{"formula": "clean W(110)", "case": "reaction Zr(NMe2)4 → Zr(NMe2)3* + NMe2* (Zr(NMe2)4 = tetrakis(dimethylamido)zirconium) at a full inhibitor layer of (dimethylamino)trimethylsilane (bound by SiMe3(NMe2) → SiC5H14N* + ½ H2; 2.0 per nm²), surface cell area 1.48 nm²", "xc": "r2SCAN+rVV10", "remark": "other bonds change too; the inhibitors move aside, over an unknown barrier", "reacting Zr-N distance at the transition state [Å]": 2.88, "reacting N-W distance at the transition state [Å]": 2.42}